DFT results

Ti at the Σ13 (31-40)[0001] symmetric tilt grain boundary in hcp Ru, most stable site, one solute atom per 0.83 nm² / DFT (r2SCAN) / distance from the Ti solute to the nearest Ru atom: 2.65 Å / Q_Bader(Ti solute): 1.48 e / Hirshfeld magnetic moment of the titanium solute: 0.00 μB / atomic volume of the Ti solute (Voronoi): 16.2 Å^3